Computed values

LaBa$_{2}$TaO$_{6}$ (C2/m, monoclinic) by PBEsol => formation energy -3.18 eV/atom